α-cristobalite SiO2(101) with 4.9 single silanols per nm², band of the bend of OH bonded to Si (mixed with the Si-O stretch of OH bonded to Si; motion of the slab's own bonds; 2 modes per cell) at the reacting site before the step O-H* + SiMe2(NMe2)2 → O-SiMe(NMe2)2* + CH4, 1.6 nm² cell; r2SCAN+rVV10 (remark: not checked against measurements); infrared intensity I⊥ (per cell, field perpendicular to the surface plane): 7.5 km/mol
amorphous HfO2 network, one triplet O2 molecule; rev-vdW-DF2 on r2SCAN+rVV10 geometries (remark: not checked against measurements; a learned potential made the glass; the search can miss sites where the gas takes an electron or reacts; in some cells the gas is partly an ion, which semilocal DFT favours, or some of the gas's spin passes to the glass); ΔE_sol (free gas → lowest-energy site, negative if exothermic, median over 5 cells): 1.12 eV